DFT results

| formula | symmetry | functional | remark | result |
|---|---|---|---|---|
| Au3Ag4Ni2In3 | #156 | hybrid DFT (HSE06) | - | mean atomic volume 17.8 Å³/atom |
| Cs3TlF4 | R3m | hybrid DFT (HSE06) | - | conduction-band effective mass 0.63 m_e |
| Cu3Co | #71 | DFT (r2SCAN) | - | electronic DOS in a window of about ±0.2 eV centered on the Fermi energy 0.441 states/eV per atom; Fermi velocity averaged over the Fermi surface 5.067 10⁵ m/s; spin polarization around the Fermi energy -35.28 %; largest on-site spin moment 1.943 μ_B |
| Ba3SrAu2O | #12 | DFT (PBEsol) | doubtful: it relaxed to a cell whose proportions differ from the given one's by over 8% | mean atomic volume 31.1 Å³/atom |